Computed values

## cubic CdSe(110) deposited on monoclinic BaBiO<sub>3</sub>(10-1)
r²SCAN+rVV10 with HSE06 band edges results
valence offset (film less substrate): -0.663 eV
conduction offset (film less substrate): 0.139 eV

## rhombohedral ScCl<sub>3</sub>(0001) deposited on cubic BaS(100)
r²SCAN+rVV10 with HSE06 band edges results
valence offset (film less substrate): -3.72 eV
conduction offset (film less substrate): -1.63 eV